Simulation summary

compound  case  functional  remark  ⁷¹Ga quadrupolar coupling constant C_Q [MHz]
underdense amorphous InGaZnO4 of density 4.75 g/cm³  Ga atom (bonded to 4 O; 3.82 Å from the defect) at interstitial H (charge -1; as H on metal; nearest metals In at 1.8 Å, Ga at 2.8 Å, In at 3.1 Å, In at 3.1 Å and Zn at 3.2 Å)  HSE06 on r2SCAN geometries  such values missed their lab check; a learned potential made the glass; usually not the lowest form at this charge  -11.5